Formula, System, Functional, Remark, Result
clean (110) surface of tungsten, "surface W atom (bonded to H and 10 W; level with the adsorbate-free surface's top heavy atom; one of 6 alike) beside reacted AsH3 (split into As (on W) and 3 × H (on W)), adsorbate coverage of 0.88 per nm²", r2SCAN ΔSCF on r2SCAN+rVV10 geometries, "its lab check passed, but had no case like this; other products may be lower", "core-level W 4f7/2 binding energy (from the Fermi level, calibrated to one measured line) 31.19 eV; core-level W 4f7/2 binding-energy shift (relative to the substrate's own line) -0.20 eV; initial-state part of the W 4f7/2 shift (relative to the substrate's own line) -0.09 eV; final-state (screening) part of the W 4f7/2 shift (relative to the substrate's own line) -0.11 eV"
the gas-phase reaction SbH2Et → SbH + C2H6, -, transition-state theory on r2SCAN-D4//PBE0-D3(BJ), not checked against measurements; the products need a change of spin, log10 of the high-pressure rate constant in s⁻¹ (200 °C) -5.4; log10 of the high-pressure rate constant in s⁻¹ (300 °C) -2.1; log10 of the high-pressure rate constant in s⁻¹ (400 °C) 0.3
α-cristobalite SiO2(101) with single silanols (one OH per surface Si) at 4.9 per nm², "reaction O-SiMe2(NMe2)* + H2 → O-SiHMe2* + HNMe2 (co-reactant's ligand exchange; following O-H* + SiMe2(NMe2)2 → O-SiMe2(NMe2)* + HNMe2; the grafted Si is bonded to one O of the surface), 1.63 nm² surface cell", ωB97M-V//r2SCAN+rVV10, not checked against measurements, "adsorption energy before reaction (negative if bound) -0.08 eV; reaction energy (from the separated reactants to the separated products) 0.91 eV; reaction energy (from the separated reactants to the adsorbed products, before desorption) 0.65 eV; desorption energy of the gaseous product 0.26 eV"
MoCl5* + H* -> MoCl4* + HCl* step on the Si-terminated tetragonal MoSi2(112) slab, -, rev-vdW-DF2, "this method missed its lab check; only an estimate, as no saddle converged", activation barrier from the separately adsorbed reactants 1.89 eV